Computed values

| Formula | System | Method | Remark | Result |
|---|---|---|---|---|
| β-carborundum | vanadium at the silicon position, 3C polytype, charge -1, spin 1, about Td symmetry, nucleus: C with 4 Si at 1.88 to 1.90 Å, 3.61 Å from the atom with the most spin, mean of 12 alike | PBEsol on HSE06 geometries | not a gapped ground state in this method | A_iso(¹³C) 2.18 MHz; dipolar ¹³C hyperfine coupling constant T (A∥ = a_iso + 2T) 0.27 MHz; spin-up minus spin-down electron count in the atom's Voronoi cell 0.002 electrons |
| cubic diamond (carbon) | beryllium on a lattice site adjacent to nitrogen on a lattice site, charge 0, spin 1/2, about Cs symmetry, nucleus: C with 3 C at 1.50 to 1.53 Å and 1 Be at 1.64 Å, 2.7 Å from the atom with the most spin, mean of 2 alike | r2SCAN on HSE06 geometries | in a test radical the isotropic part was over 25% off the all-electron value | A_iso(¹³C) 20.4 MHz; dipolar ¹³C hyperfine coupling constant T (A∥ = a_iso + 2T) 8.96 MHz |